Simulation summary

At the HSE06+D3 level, a sheet of NiO2 in R-3m (3 layers) shows a calculated band gap of 2.8 eV. At the LAK level, monoclinic Pt3TeS5 in Cm (remark: doubtful: so small a gap may close between the k-points) shows a calculated band gap of 0.1 eV. At the HSE06@PBE level, the (010) surface of TaNbO5 in P21/m (7.7 Å film) shows a calculated band gap of 4.4 eV. At the MS0 level, the tetragonal Ca2Au2Zn(100) surface in P4/mbm (t_film = 11.0 Å) shows a calculated band gap of 0.0 eV. According to HSEsol, the L12 Pt3Ag(311) surface (t_film = 7.1 Å) has a calculated band gap of 0.0 eV. Measurements on bulk CoTiO3 (R-3) find a band gap of 2.28 eV. According to PBEsol, the ilmenite CoTiO3(0001) surface (t_film = 13.8 Å) has a calculated band gap of 0.0 eV. According to HSE06, a (010)-oriented film of ScAlO3 (around 8 Å in thickness, indices relative to the ordered structure's axes, outermost Sc exchanged for In) has a calculated band gap of 3.0 eV. According to HISS, trigonal NbWSi2C4 in P3m1 has a calculated band gap of 0.0 eV.